Calculated properties

Formula & Space group & Case & Theory & Remark & Result & experiment \\
\hline
Cu$_2$MgSiSe$_3$S & #8 & - & r2SCANh & - & net magnetization 0.00 μB per atom & - \\
NaV$_3$O$_8$ (sodium trivanadate) & #11 & - & r2SCAN+U & - & E$_{form}$ -2.35 eV/atom & - \\
Ni$_2$Ga$_2$Ge & #164 & (01$\bar{1}$1) face, non-spin-polarized & r²SCAN & - & work function Φ 4.29 eV & - \\
K$_2$AuBi & #63 & neutral K monovacancy ($\mathrm{V_{K}}$), K-rich chemical potentials & r²SCAN & - & formation enthalpy 1.56 eV & - \\
V$_4$W$_3$Al & #160 & - & r²SCAN & - & atomic volume 14.5 Å^3/atom & - \\
Ru$_4$Ir$_3$ & #176 & (11$\bar{2}$0) face & r²SCAN & - & surface energy per unit area 3.26 J m⁻² & - \\
rhombohedral lanthanum gallium oxide & - & (02$\bar{2}$1) face & r²SCAN & - & surface energy per unit area 1.33 J m⁻² & - \\
Bi$_3$AsSe$_3$ & #11 & (10$\bar{2}$) face & r²SCAN & - & surface energy per unit area 0.16 J m⁻² & - \\
V$_{12}$Ga$_3$C$_8$ & #193 & - & r²SCAN & - & atomic volume 10.8 Å^3/atom & - \\
In$_2$SnTe & #122 & (110) face & RPBE & relaxed again to a volume 11% larger than its try's & E$_{ads}$(H) from RPBE 0.55 eV & - \\
V$_3$Te & #223 & (321) face & r²SCAN & - & surface energy per unit area 1.89 J m⁻² & - \\
BiSc$_7$In$_{24}$S$_{48}$ & #146 & - & HSE06 & - & calculated E$_{gap}$ with SO coupling 1.86 eV; volumetric mass density 4.53 g/cm³; decomposition energy (negative if stable) 51 meV/atom & - \\
Zr$_3$AlO & #63 & (130) face & r²SCAN & - & work function Φ 3.78 eV & - \\
NbIr & #51 & - & r²SCAN & - & elongation of the Wulff polyhedron 1.05; flatness of the Wulff construction 1.01; area fraction of the dominant facet family in the Wulff shape 17.9 %; Wulff-averaged surface energy 2.51 J m⁻²; formation energy of a 5-nanometer particle -0.270 eV/atom; sphericity of the Wulff shape 0.95 & - \\
ThW$_2$SiC & #63 & - & r²SCAN & - & net magnetization 0.00 μB per atom & - \\
Bi$_{24}$OsSb$_7$S$_{48}$ & #1 & (010) face & r2SCAN+rVV10 & - & surface energy per unit area 0.32 J m⁻² & - \\
CaHfO$_3$ (calcium hafnium oxide) & #148 & - & r²SCAN & - & volumetric mass density 6.56 g/cm³; decomposition energy (negative if stable) 31 meV/atom; cohesive energy (E$_{coh}$) 7.02 eV/atom & - \\
NaCaAlSi$_2$O$_7$ & #35 & - & r²SCAN & - & volumetric mass density 2.92 g/cm³; decomposition energy (negative if stable) 5 meV/atom; cohesive energy (E$_{coh}$) 6.09 eV/atom & NaCaAlSi2O7 (melilite, P-421m): density 2.91 g/cm³ (X-ray density) \\
Be$_8$Cd$_7$PbSn$_{16}$P$_{32}$ & #81 & (201) face & r²SCAN & - & surface energy per unit area 0.80 J m⁻² & - \\
rhombohedral Bi2Se3 & R-3m & (0001) surface & r2SCAN+rVV10 & - & semi-local DFT ionization potential (IP) 5.73 eV; semilocal EA 5.11 eV & - \\
Ba$_{15}$SrSn$_8$Te$_{24}$ & #1 & - & HSEsol & - & calculated VBM–CBM gap 2.12 eV & - \\
Cu$_2$ZnIn$_2$S$_5$ & #20 & (101) face & r²SCAN & - & surface energy per unit area 0.53 J m⁻² & - \\
HfTa$_2$N & #129 & single strontium impurity atom & LDA & - & solution energy of Sr 2.04 eV; ΔH$_{sol}$(Sr) at saturation 2.04 eV; misfit volume of Sr 8.6 Å3 & - \\
ordered Mg$_{0.2}$Cd$_{0.8}$Se & #156 & - & r²SCAN & - & atomic volume 28.4 Å^3/atom & - \\